First-principles data

| Crystal | Case | Functional | Remark | net Nb deposition per ALD cycle at 100 °C [atoms/nm²] | net Si deposition per ALD cycle at 100 °C [atoms/nm²] |
|---|---|---|---|---|---|
| thermal ALD of NbSi2 on Si-terminated NbSi2(10-12) from NbBr5, then SiH3Cl | doses: 10 Pa for 2 s then 100 Pa for 10 s, with 5 s purges | a mean-field microkinetic model on optB88-vdW//rev-vdW-DF2 (worse than guessing on published processes) | this model missed its lab check; some by-products' volatility is assumed; saturation is unsure, as dense layers rebuild the surface; self-limited growth; the outcome rests on a by-product's vapour pressure, which is very unsure | 0.28 | 0.56 |